DFT results

Crystal, Symmetry, Case, Functional, Calculated energy gap [eV]
ordered Sr0.5Ca0.5RuP, Imma, -, GAM, 0.0
MnFe2Pd3, P4/mmm, on the lattice of MnFe2Co3, DFT-HSE06, 0.0
intermetallic Ta2Pb, I4/mmm, -, TM, 0.0
ordered Mg0.25Zn0.75S0.25Te0.75, Pmm2, -, evGW@r²SCAN, 2.7
intermetallic LaHfCu2, P4/mmm, -, DFT-HSE06, 0.0
Sr2Ca2MgCdAs2Sb2, Cm, -, DFT-HSE06, 1.4
intermetallic NiAgCu3, R3m, -, HSE03, 0.0
GaAlAsSb, Pmm2, -1.5% biaxial strain in the (001) plane, AM05, 0.2